Computed values

ScAlN<sub>2</sub> (#156), (11-20)-oriented surface, 6.6 Å film
functional: PET-OMat-S (machine-learned potential)
surface energy: 1.44 J/m²

PdAuSb2 (P-3m1), (10-10) surface, 14.7 Å film
functional: MS-B86bl
remark: doubtful: it includes the strain energy of another functional's geometry
surface energy: 0.54 J/m²

BaGaGeH (#156), (11-20)-oriented surface, 10.8 Å film
functional: GGA-PBEsol
surface energy: 0.77 J/m²

Zr2PtPdGa2 (P-6m2), (11-20) surface, 4.5 Å film
functional: r²SCAN
surface energy: 1.73 J/m²

In<sub>4</sub>PAs<sub>3</sub> (#166), (11-20)-oriented surface, 9.9 Å film
functional: GGA-PBEsol
surface energy: 0.66 J/m²

LaSbO4 (I41/a), (001) surface, 8.7 Å film
functional: HSE
surface energy: 0.77 J/m²

NiAl<sub>5</sub> (#164), (11-20)-oriented surface, 8.4 Å film
functional: GGA-PBEsol
surface energy: 1.30 J/m²

Ag2ClF2 (Fddd), (001) surface, 9.5 Å film
functional: GGA-PBEsol
surface energy: 0.18 J/m²

In<sub>4</sub>GaAs<sub>4</sub>Sb (#119), (100)-oriented surface, 6.5 Å film
functional: r²SCAN+SOC
remark: doubtful: it includes the strain energy of another functional's geometry
surface energy: 0.57 J/m²

AuAg5Zn6 (C2/m), (100) surface, 20.3 Å film
functional: SG4
remark: doubtful: it includes the strain energy of another functional's geometry
surface energy: 1.06 J/m²

Pt<sub>4</sub>NiAg (#123), (110)-oriented surface, 3.9 Å film
functional: HSE
remark: doubtful: it includes the strain energy of another functional's geometry
surface energy: 1.87 J/m²

PdAg<sub>4</sub>Zn<sub>5</sub> (#123), (110)-oriented surface, 8.8 Å film
functional: GGA-PBEsol
surface energy: 1.11 J/m²

Cs₂CeI₆ (Fm3̄m, #225), (111) slab, 13.6 Å thick film
functional: SevenNet-0 (machine-learned potential)
surface energy: 0.01 J/m²

DyAgTe<sub>2</sub> (#113), (001)-oriented surface, 4.7 Å film
functional: HSE
remark: doubtful: it includes the strain energy of another functional's geometry
surface energy: 0.22 J/m²

HfV<sub>2</sub>P (#63), (110)-oriented surface, 12.6 Å film
functional: HSE
remark: doubtful: it includes the strain energy of another functional's geometry
surface energy: 2.79 J/m²

CaCuBi (#216), (110)-oriented surface, 7.0 Å film
functional: GGA-PBEsol
surface energy: 0.84 J/m²

W<sub>6</sub>Mo (#69), (010)-oriented surface, 8.9 Å film
functional: GGA-PBEsol
surface energy: 3.50 J/m²

SrAu<sub>2</sub>AgZn<sub>2</sub> (#164), (11-20)-oriented surface, 4.5 Å film
functional: HSE
remark: doubtful: it includes the strain energy of another functional's geometry
surface energy: 0.77 J/m²

MgLaZnIn<sub>2</sub> (#119), (100)-oriented surface, 9.0 Å film
functional: r²SCAN+rVV10
surface energy: 1.17 J/m²

Ca3Mg3In2 (P-62m), (10-10) surface, 13.9 Å film
functional: TM
remark: doubtful: it includes the strain energy of another functional's geometry
surface energy: 0.96 J/m²

Nb<sub>2</sub>Ni (#140), (100)-oriented surface, 12.3 Å film
functional: GGA-PBEsol
surface energy: 2.76 J/m²

YScAuAg (F-43m), (110) surface, 7.4 Å film
functional: HISS
remark: doubtful: it includes the strain energy of another functional's geometry
surface energy: 1.16 J/m²

CuSn4 (P4/nbm), (101) surface, 4.3 Å film
functional: HSEsol
remark: doubtful: it includes the strain energy of another functional's geometry
surface energy: 0.51 J/m²

MgLa<sub>2</sub> (#123), (110)-oriented surface, 10.6 Å film
functional: r²SCAN
surface energy: 0.77 J/m²

Fr<sub>2</sub>MoOCl<sub>5</sub> (#107), (100)-oriented surface, 3.6 Å film
functional: GGA-PBEsol
surface energy: 0.12 J/m²

Cs<sub>2</sub>TaBr<sub>6</sub> (#225), (110)-oriented surface, 3.8 Å film
functional: r²SCAN
surface energy: 0.13 J/m²

YScPd<sub>2</sub> (#123), (110)-oriented surface, 7.1 Å film
functional: DFT-LDA
remark: doubtful: it includes the strain energy of another functional's geometry
surface energy: 1.27 J/m²

Zr<sub>2</sub>GaC (#160), (11-20)-oriented surface, 6.6 Å film
functional: r²SCAN+SOC
remark: doubtful: it includes the strain energy of another functional's geometry
surface energy: 1.88 J/m²

LuAu<sub>3</sub> (#59), (100)-oriented surface, 9.8 Å film
functional: SevenNet-0 (machine-learned potential)
surface energy: 0.80 J/m²

MgZrAg (#129), (101)-oriented surface, 12.6 Å film
functional: HSE12
remark: doubtful: it includes the strain energy of another functional's geometry
surface energy: 1.51 J/m²

SrIn<sub>5</sub> (#191), (10-10)-oriented surface, 4.5 Å film
functional: GGA-PBEsol
surface energy: 0.64 J/m²

SrPt<sub>2</sub>SnAs (#11), (100)-oriented surface, 9.1 Å film
functional: PET-OMAD-S (machine-learned potential)
surface energy: 0.68 J/m²